With PBEsol, we obtain for hexagonal Co4BaO7 in P63/m (remark: not the ground state; doubtful) a formation energy of -1.37 eV per atom. With optPBE-vdW, we obtain for Hf4MnFe3 in P4/mmm a formation energy of -0.34 eV per atom. Calculations on tetragonal AgZr2Hf in P4/mmm with PET-MAD-S 1.6 (machine-learned potential) yield a formation energy of -0.02 eV per atom. With HSE06, we obtain for hexagonal Pd2IrLa3Mg3 in P-62m (remark: doubtful: it includes the strain energy of another functional's geometry) a formation energy of -0.72 eV per atom. Calculations on trigonal Nb3Si5C8 in P3m1 with HSE06 (remark: doubtful: it includes the strain energy of another functional's geometry) yield a formation energy of 0.03 eV per atom. With LDA, we obtain for orthorhombic HgGe2SnS4 in Cmmm (remark: doubtful: it includes the strain energy of another functional's geometry) a formation energy of -0.31 eV per atom. In the lab, InCuSe2 (I-42d) shows a formation enthalpy of -200 kJ/mol. Calculations on orthorhombic InCuSe2 in Ima2 (Ima2-ordered) with r²SCAN yield a formation energy of -0.53 eV per atom. With PBEsol, we obtain for tetragonal CuLa2BaS5 in I4/mcm a formation energy of -1.79 eV per atom. With PET-OMat-S (machine-learned potential), we obtain for orthorhombic OsCaN3 in Cmcm a formation energy of -0.13 eV per atom. With RPA@r2SCAN, we obtain for monoclinic SnIrS4 in P2/m a formation energy of -0.50 eV per atom. With vdW-DF2, we obtain for GaSb4P2As3 in R3m (remark: doubtful: it includes the strain energy of another functional's geometry) a formation energy of 0.16 eV per atom. Calculations on tetragonal FeZrC2 in P4/nmm with PBEsol yield a formation energy of -0.44 eV per atom. Calculations on trigonal PtSnS3Te in P3m1 with rev-vdW-DF2 yield a formation energy of -0.31 eV per atom. Calculations on Ga7P2Bi2Sb3 in R3m with WC (remark: doubtful: it includes the strain energy of another functional's geometry) yield a formation energy of -0.07 eV per atom. With r2SCAN+D3(BJ), we obtain for monoclinic C20H12Cl2N4O4 in Cc a formation energy of -0.18 eV per atom. Calculations on orthorhombic CoIr2Nb in Amm2 with vdW-DF2 (remark: doubtful: it includes the strain energy of another functional's geometry) yield a formation energy of -0.35 eV per atom. With PBEsol, we obtain for hexagonal Cu2Ge in P-62m a formation energy of 0.14 eV per atom. Calculations on tetragonal InCd2LiTe4 in I-42m with PBEsol yield a formation energy of -0.48 eV per atom. With PBEsol, we obtain for orthorhombic Au5Mo3 in Cmmm a formation energy of 0.29 eV per atom. With PBEsol, we obtain for monoclinic SnCaK2Se4 in P2/m a formation energy of -1.10 eV per atom. With HSE06, we obtain for monoclinic HgSn2Pb3Te6 in C2/m a formation energy of -0.32 eV per atom. Calculations on Ti5Ge in P-62m with RPA@r2SCAN yield a formation energy of -0.22 eV per atom. Calculations on Nb3Ru6AlAg2 in Immm with PBEsol yield a formation energy of -0.10 eV per atom. Calculations on LiAg2BiSe4 in I-4 with PBEsol yield a formation energy of -0.23 eV per atom. Calculations on rhombohedral Ga3Al2P4Bi in R3m with HSE06 (remark: doubtful: it includes the strain energy of another functional's geometry) yield a formation energy of -0.41 eV per atom. With rVV10, we obtain for ZrTaSnS6 in Cm a formation energy of -1.09 eV per atom. With r2SCAN+rVV10, we obtain for hexagonal Mo3WS4Te4 in P-6m2 (remark: doubtful: it includes the strain energy of another functional's geometry) a formation energy of -0.57 eV per atom. With PBEsol, we obtain for orthorhombic PtPdFeMg in Pmm2 a formation energy of -0.38 eV per atom. With r²SCAN, we obtain for trigonal CrWSi4C6 in P3m1 a formation energy of 0.01 eV per atom. With LDA, we obtain for orthorhombic NiPtCo6 in Pmm2 (remark: doubtful: it includes the strain energy of another functional's geometry) a formation energy of 0.04 eV per atom. With MACE-MPA-0 (machine-learned potential), we obtain for cubic AlIrZrMg in F-43m a formation energy of -0.60 eV per atom. With LDA, we obtain for rhombohedral LaAsO3 in R3m (remark: doubtful: it relaxed to a cell whose proportions differ from the given one's by over 8%) a formation energy of -2.58 eV per atom.